Calculations on YNiAl(101̄0) surface in P6̄2m, hexagonal (slab thickness = 18.1 Å) with WC (remark: doubtful: it includes the strain energy of another functional's geometry) yield a specific surface energy of 1.81 J/m².
With DFT-PBEsol, we obtain for Ag substituting for Au in AuInSn2 in P4mm (25% Ag) (remark: doubtful) a D(E) averaged from about 0.4 eV below to about 0.4 eV above E_F of 0.413 states/eV per atom.
Calculations on a neutral In vacancy in zinc-blende InAs in F-43m (32-atom cell, In-rich) with PET-OMat-S+D3(BJ) (machine-learned potential) yield an E_f of 3.04 eV.
Calculations on SrCdSbF(1 0 0) surface in P4/nmm, tetragonal (slab thickness = 4.4 Å) with DFT-PBEsol yield an ionization potential of 3.65 eV.
Experiment gives FeCoNi (Fm-3m) a shear modulus of 60 GPa (polycrystal) and a Young's modulus of 162 GPa (polycrystal). With EAM (force field), we obtain for FeCoNi in I4mm, tetragonal an arithmetic mean of the Voigt and Reuss shear moduli of 56.20 GPa, a Young's modulus (Voigt–Reuss–Hill average) of 150.4 GPa, an elastic modulus C11 of 264.7 GPa, an elastic modulus C12 of 60.36 GPa, an elastic modulus C13 of 143.2 GPa and an elastic modulus C33 of 173.9 GPa.
With PET-OMat-S+D3(BJ) (machine-learned potential), we obtain for W₃MoS₆Te₂ in Pm, monoclinic a heat of formation of -0.73 eV per atom.
With PBE+D3(BJ), we obtain for the (1 1 0) surface plane of diamond (C) (H-passivated thin film, t = 5.0 Å) (remark: doubtful: it includes the strain energy of another functional's geometry) a surface energy referenced to the bulk and molecular H₂ of -0.607 J/m².
Calculations on Pd in Fm-3m with rSCAN yield a D(E) averaged from about 0.2 eV below to about 0.2 eV above E_F of 1.992 states/eV per atom and a ⟨v_F⟩ of 3.009 10⁵ m/s.